Calculations on a surface C atom (bonded to 3 H, and to C of the adsorbate; 1.2 Å above the adsorbate-free surface's top heavy atom) beside reacted acetone (turned into C4H9O (with CH3 from the slab, on Si)) on TMS-silylated amorphous SiO₂ with 2.1 O-SiMe3 and 2.1 OH per nm² (adsorbed at an areal density of 0.69/nm²) with r²SCAN on r²SCAN+rVV10 geometries (remark: one small patch, and a learned potential made the glass; the surface is metastable, as it has a lower form; other products may be lower) yield a C Bader charge (ground state) of 0.07 e and a Q_Bader of C (final state, incl. core-hole charge) of -1.08 e.

With r²SCAN on r²SCAN+rVV10 geometries, we obtain for a C atom (in C2H5; bonded to 3 H and C) of the adsorbed product of the step ZnEt2 → ZnEt* + Et* on pristine TiN(100) (adsorbed at an areal density of 0.86/nm²) (remark: the product may have lower forms) a C Bader charge (ground state) of -0.05 e, a Q_Bader of C (final state, incl. core-hole charge) of -1.12 e and an adsorbate's uptake of Bader electrons in response to core ionisation (overstates the charge transfer) of 0.50.

With r²SCAN on r²SCAN+rVV10 geometries, we obtain for a C atom (bonded to O and Co; one of 2 alike) of intact adsorbed Co(CO)3(NO) on Ir(111), with a quarter layer of O in fcc hollows (2×2) (coverage 0.98 per nm²) (remark: partly dissociated, with a bond stretched by over 18%; at best metastable, as a reacted form is lower) a C Bader charge (ground state) of 1.05 e, a Q_Bader of C (final state, incl. core-hole charge) of 0.43 e, an adsorbate's uptake of Bader electrons in response to core ionisation (overstates the charge transfer) of 0.95 and an initial-state ΔBE(C 1s) range across like atoms (max − min) of 0.07 eV.

With r²SCAN on r²SCAN+rVV10 geometries, we obtain for a C atom (in CH3AlClO3; bonded to 2 H, O and Al) of the adsorbed product of the step O-AlMeCl* + O3 → O-AlCl(CH2-OOOH)* (earlier: AlMe2Cl monomer binds at O-H and loses Me as CH4) on (0001)-oriented α-Al₂O₃ with its surface hydroxylated to 15.3 bridging OH per nm² (adsorbed at an areal density of 0.73/nm²) (remark: the product may have lower forms) a C Bader charge (ground state) of -0.18 e, a Q_Bader of C (final state, incl. core-hole charge) of -0.80 e and an adsorbate's uptake of Bader electrons in response to core ionisation (overstates the charge transfer) of 0.13.

Calculations on a C atom (bonded to H, N and C; one of 2 alike) of intact adsorbed pyridine on fluorinated monoclinic HfO₂(001) with 7.6 × 10¹⁴ bridging F atoms/cm² (adsorbed at an areal density of 0.95/nm²) with r²SCAN on r²SCAN+rVV10 geometries (remark: one of several forms of this termination; the surface is metastable, as it has a lower form) yield a C Bader charge (ground state) of 0.40 e, a Q_Bader of C (final state, incl. core-hole charge) of -0.72 e, an adsorbate's uptake of Bader electrons in response to core ionisation (overstates the charge transfer) of 0.11 and an initial-state ΔBE(C 1s) range across like atoms (max − min) of 0.12 eV.

With r²SCAN on r²SCAN+rVV10 geometries, we obtain for a C atom (bonded to N and 5 Ta of the surface) of reacted CF (split into C (on N and Ta) and F (on Ta)) on clean (100) facet of the cubic polymorph of TaN (distorted structure) (adsorbed at an areal density of 0.65/nm²) (remark: the thin slab distorts; the surface is metastable, as it has a lower form; other products may be lower) a C Bader charge (ground state) of -0.60 e, a Q_Bader of C (final state, incl. core-hole charge) of -1.08 e and an adsorbate's uptake of Bader electrons in response to core ionisation (overstates the charge transfer) of 1.48.

With r²SCAN on r²SCAN+rVV10 geometries, we obtain for a C atom (in C11H20O2; bonded to 4 C; C-C 1.53 to 1.57 Å) of reacted 2,2,6,6-tetramethyl-3,5-heptanedione (enol) (inserted into a surface Si-N bond) on amorphous Si3N4 with 4.3 NH2 and 4.3 NH per nm² (coverage 0.43 per nm²) (remark: one small patch, and a learned potential made the glass; the surface is metastable, as it has a lower form; other products may be lower) a C Bader charge (ground state) of 0.09 e, a Q_Bader of C (final state, incl. core-hole charge) of -0.95 e and an adsorbate's uptake of Bader electrons in response to core ionisation (overstates the charge transfer) of 0.20.

With r2SCAN, we obtain for a Fe interstitial defect (Feᵢ) in 4H-carborundum in P6₃mc, no. 186 (4H polytype, charge -2, atom: C with 4 Si at 1.78 to 1.95 Å and 1 Fe at 2.03 Å, 2.0 Å from the defect) a net Bader charge on C in the ground state of -2.69 e and a defect-induced change in the Bader charge on carbon of 0.04 e.